Calculated properties

trigonal CsHgInCl₆ (space group P312), (11-20) slab, film thickness 6.8 Å by hybrid DFT (HSE06) → calculated smallest direct gap 4.730 eV